Simulation summary

formula; symmetry; case; theory; remark; result
Sn2S3Se; P3m1; -; r²SCAN+rVV10; -; mh* (harmonic average over directions) 0.508 m0
Zn₂Au₂Ba₃P₄; P3̄m1; -; DFT-r2SCAN; -; volume 24 Å³/atom
SnMnTlKI₆; R3; -; PET-OMat-S (machine-learned potential); without LO-TO splitting; ω_max(Γ) 117 cm-1
Sn₂HfTiS₈; P2/m; -; BEEF-vdW; doubtful: it includes the strain energy of another functional's geometry; formation energy from the elements -0.9 eV atom⁻¹
TaHf7; I4/mmm; -; DFT-HSE06; doubtful: the cells may differ in a second way, such as a distortion that only some of them made, so their differences needn't come from the stated change; average DOS within approximately ±0.2 eV of the Fermi level 1.216 states/eV per atom
ScCr5; C2/m; -; DFT (LDA); -; average DOS within approximately ±0.2 eV of the Fermi level 0.887 states/eV per atom
Sn₂Os₃Nb₂; R3m; -; PET-OMat-S (machine-learned potential); -; lowest optical phonon frequency at Γ (imaginary shown as negative) 96.11 cm-1
Hf₂N; P4₂/mnm; -; DFT-r2SCAN; doubtful; formation energy from the elements -1.3 eV atom⁻¹
FeSi₅; I4/mcm; biaxially strained by -3% in the (001) plane; DFT (LDA); -; theoretical band gap 0.0 eV
Ga2PSb; P3m1; -; PET-MAD-S 1.6 (machine-learned potential); -; "elastic tensor component C44 30.69 GPa; Poisson's ratio (Hill) 0.250; Vickers hardness (empirical model) 5.486 GPa; vL (polycrystal) 4.685 km/s; S-wave velocity of the polycrystalline material 2.705 km/s; elastic Debye temperature θD 308.1 K"
CdSn₄Te₅; I4; in the unit cell of Sn₄GeTe₅; DFT-r2SCAN; -; average DOS within approximately ±0.2 eV of the Fermi level 0.104 states/eV per atom
GdAg2In; P4/mmm; P4/mmm order with 33% unlike pairs; HISS; -; "average DOS within approximately ±0.4 eV of the Fermi level 0.351 states/eV per atom; spin polarization around the Fermi energy 12.24 %; maximum atom-resolved spin moment 7.141 μB"
Sn₂Pd₂Nd; I4/mmm; -3% [100] uniaxial strain; DFT-HSE06; -; theoretical band gap 0.0 eV
Ni₃RuCaO₈; R3̄m; -; DFT-r2SCAN; -; "crystallographic density Dx 4.676 g/cm^3; avg. NN distance rNN 1.951 Å; unit-cell edge length a 5.764 Å; c 16.48 Å; average nearest-neighbor distance at the 6-coordinate Ca site 2.382 Å"
Al₂Ta₅W; P4̄m2; -; EAM (force field); -; "GH 60.05 GPa; modulus of elasticity (Hill average) 161.3 GPa; elastic tensor component C11 309.2 GPa; elastic tensor component C12 111.1 GPa; elastic tensor component C13 105.7 GPa; elastic tensor component C33 281.2 GPa"
CuRuCaSi₂; I4̄m2; -; DFT-r2SCAN; -; average DOS within approximately ±0.2 eV of the Fermi level 0.521 states/eV per atom